{"formula": "tungsten (W)", "sg": "Im-3m", "case": "under a constant hydrostatic pressure of 4 GPa, in tension along [111], other stresses relaxed, stress and strain counted from the hydrostatic state", "xc": "DFT-r2SCAN", "transverse strain ε⊥ orthogonal to [1-10] and the load under an applied tensile strain of 1% [%]": -0.3, "transverse strain ε⊥ orthogonal to [1-10] and the load under an applied tensile strain of 2.5% [%]": -0.7, "transverse strain ε⊥ orthogonal to [1-10] and the load under an applied tensile strain of 5% [%]": -1.5, "transverse strain ε⊥ orthogonal to [1-10] and the load under an applied tensile strain of 7.5% [%]": -2.1, "transverse strain ε⊥ orthogonal to [1-10] and the load under an applied tensile strain of 10% [%]": -2.8, "transverse strain ε⊥ orthogonal to [1-10] and the load under an applied tensile strain of 12.5% [%]": -3.4}
{"formula": "alumina (Al2O3)", "sg": "R-3c", "case": "corundum-type structure, in tension along [0001], other stresses relaxed", "xc": "DFT-r2SCAN", "remark": "past the first instability in r2SCAN", "transverse strain ε⊥ orthogonal to [2-1-10] and the load under an applied tensile strain of 15% [%]": -1.6, "transverse strain ε⊥ orthogonal to [2-1-10] and the load under an applied tensile strain of 17.5% [%]": -1.6, "transverse strain ε⊥ orthogonal to [2-1-10] and the load under an applied tensile strain of 20% [%]": -1.4, "transverse strain ε⊥ orthogonal to [2-1-10] and the load under an applied tensile strain of 21.2% [%]": -1.3, "transverse strain ε⊥ orthogonal to [2-1-10] and the load under an applied tensile strain of 22.5% [%]": -1.0}
{"formula": "barium titanate (BaTiO3)", "sg": "P4mm", "case": "tetragonal perovskite structure, in tension along [110], other stresses relaxed", "xc": "DFT-r2SCAN", "remark": "in r2SCAN the structure is unstable, or nearly so, even before it's strained", "transverse strain ε⊥ orthogonal to [001] and the load under an applied tensile strain of 1% [%]": 0.0, "transverse strain ε⊥ orthogonal to [001] and the load under an applied tensile strain of 2.5% [%]": -0.1, "transverse strain ε⊥ orthogonal to [001] and the load under an applied tensile strain of 5% [%]": -0.2, "transverse strain ε⊥ orthogonal to [001] and the load under an applied tensile strain of 7.5% [%]": -0.3, "transverse strain ε⊥ orthogonal to [001] and the load under an applied tensile strain of 10% [%]": -0.2, "transverse strain ε⊥ orthogonal to [001] and the load under an applied tensile strain of 12.5% [%]": -0.2}
{"formula": "GaAs", "sg": "F-43m", "case": "under a constant hydrostatic pressure of 4 GPa, in tension along [111], other stresses relaxed, stress and strain counted from the hydrostatic state", "xc": "DFT-r2SCAN", "transverse strain ε⊥ orthogonal to [1-10] and the load under an applied tensile strain of 1% [%]": -0.2, "transverse strain ε⊥ orthogonal to [1-10] and the load under an applied tensile strain of 2.5% [%]": -0.5, "transverse strain ε⊥ orthogonal to [1-10] and the load under an applied tensile strain of 5% [%]": -0.9, "transverse strain ε⊥ orthogonal to [1-10] and the load under an applied tensile strain of 7.5% [%]": -1.3, "transverse strain ε⊥ orthogonal to [1-10] and the load under an applied tensile strain of 10% [%]": -1.6, "transverse strain ε⊥ orthogonal to [1-10] and the load under an applied tensile strain of 12.5% [%]": -1.8}